Calculated properties

Pd$_{4}$SrGe (space group #12)
functional: r²SCAN
plasma frequency ω$_{p}$: 3.28 eV
r.m.s. Fermi speed: 3.91 ×10⁵ m/s
ρ$_{0}$ × λ: 19.4 ×10⁻¹⁶ Ω m²
ω$_{p}$,min: 2.91 eV
plasma frequency along the direction where it is highest: 3.87 eV
ρ$_{0λ}$ along the best axis: 14.5 ×10⁻¹⁶ Ω m²

AlPtZr (space group #190)
functional: r²SCAN
resistivity × MFP, worst axis: 59.6 ×10⁻¹⁶ Ω m²

NbZn2 (space group P63/mmc)
functional: r²SCAN
hyperbolic bandwidth: 0.00 eV
⟨ε$_{2}$^inter⟩ (800–2500 nm): 46

Pd$_{4}$W (space group #166)
functional: r²SCAN
reflectance at a wavelength of 450 nm: 66 %
reflectance at a wavelength of 550 nm: 69 %
reflectance at a wavelength of 633 nm: 71 %
reflectance at a wavelength of 650 nm: 71 %

Zn$_{2}$TiY (space group #123)
functional: r²SCAN
modulus of rigidity: 47.2 GPa
tensile modulus: 119 GPa
transverse contraction ratio: 0.26
mass per unit volume: 5.91 g/cm3
bulk modulus B: 82.7 GPa
universal elastic anisotropy (A$_{U}$): 1.4

Al$_{5}$Mg (space group #187)
functional: r²SCAN
reflectance at a wavelength of 450 nm: 93 %
reflectance at a wavelength of 550 nm: 93 %
reflectance at a wavelength of 633 nm: 92 %
reflectance at a wavelength of 650 nm: 92 %

Rb2VCl3F (space group Immm)
functional: HSE
size of the largest magnetic moment inside any vanadium atomic sphere: 2.25 μB

PtPdCo$_{2}$Si$_{2}$ (space group #99)
functional: r²SCAN
ε$_{2}$ at 0.5 eV excluding the intraband (Drude) term: 25
ε$_{2}$ at 0.75 eV excluding the intraband (Drude) term: 16
ε$_{2}$ at 1 eV excluding the intraband (Drude) term: 13
ε$_{2}$ at 1.25 eV excluding the intraband (Drude) term: 14
ε$_{2}$ at 1.5 eV excluding the intraband (Drude) term: 18
ε$_{2}$ at 2 eV excluding the intraband (Drude) term: 16

K$_{4}$U$_{5}$O$_{21}$Te$_{2}$ (space group #2)
functional: r²SCAN
calculated smallest direct gap including spin–orbit coupling (SOC): 1.73 eV

PdY$_{2}$Te (space group #160)
functional: r²SCAN+rVV10
Fermi-level DOS projected onto Y 4d orbitals (per eV per Y atom): 0.47
Fermi-level DOS projected onto Pd 4d orbitals (per eV per Pd atom): 0.061
Fermi-level DOS projected onto Te 5s orbitals (per eV per Te atom): 0.004
Fermi-level DOS projected onto Te 5p orbitals (per eV per Te atom): 0.056

Al$_{2}$Sc (space group #194)
functional: r²SCAN
ε$_{2}$ at 3 eV excluding the intraband (Drude) term: 19
ε$_{2}$ at 5 eV excluding the intraband (Drude) term: 9.6

TaSnNiO$_{6}$ (space group #102), tin-119 Mössbauer spectra
functional: r²SCAN
tin isomer shift referenced to SnO$_{2}$ or CaSnO$_{3}$: 0.10 mm/s
QS(Sn): 0.53 mm/s
tin electric field gradient (V$_{zz}$): -6.24 ×10²¹ V/m²
Sn quadrupolar asymmetry parameter η$_{Q}$: 0.32